Calculated properties

Q: What does r2SCAN, with faces that a learned potential relaxed and DFT didn't give for Ruddlesden-Popper Ba2ZrO4 [I4/mmm]?
A: The formation energy of a 5 nm particle, from slabs that a learned potential relaxed and DFT didn't is -3.238 eV per atom.

Task: estimate the r2SCAN, with faces that a learned potential relaxed and DFT didn't result for BaAlF$_5$ (barium pentafluoroaluminate) [P2$_1$].
Answer: formation energy of a 5 nm particle, from slabs that a learned potential relaxed and DFT didn't -4.007 eV per atom

Task: estimate the r2SCAN, with faces that a learned potential relaxed and DFT didn't result for Ni$_7$Cd$_2$B$_7$ [Imma].
Answer: formation energy of a 5 nm particle, from slabs that a learned potential relaxed and DFT didn't -0.073 eV per atom

Q: What does r2SCAN, with faces that a learned potential relaxed and DFT didn't give for KSi(CN2)N [Pca21]?
A: The formation energy of a 5 nm particle, from slabs that a learned potential relaxed and DFT didn't is -0.640 eV per atom.